Calculated properties

At the DFT (PBEsol) level, the band of the antisymmetric Si-C stretch of CH3 bonded to Si (mixed with the motion of the slab's own bonds; rock of CH3 bonded to Si; 2 modes per cell) at the reacting site before the step O-SiMe3* + ZrCl4 → O-ZrCl3* + SiMe3Cl (earlier: SiMe3(NMe2) binds at O-H and loses NMe2 as HNMe2) on α-cristobalite SiO2(101) surface with 4.9 single silanol groups per nm² (1.6 nm² cell) (remark: not checked against measurements; less sure, as it couples to atoms that were held; rough, from few k-points) shows a total in-plane IR intensity per cell (both components added) of 260 km/mol.